Calculated properties

According to a mean-field microkinetic model on RPBE//rev-vdW-DF2 (worse than guessing on published processes), Ru growth on Ru(10-11) by thermal ALD, half-cycle A: Ru(Me-amd)2(CO)2, half-cycle B: O2 (doses: 10 Pa for 2 s then 100 Pa for 10 s, with 5 s purges, Me-amd: N,N'-dimethylacetamidinate) (remark: this model missed its lab check; the precursor already loosens a ligand as it lands; the model has no sink for the precursor's carbon, so any that stays limits growth; saturation is unsure, as dense layers rebuild the surface; etching; that may be false, as this functional puts deposition too far uphill; etching may be this functional's error) has a net Ru growth per cycle (400 °C) of -0.41 atoms/nm².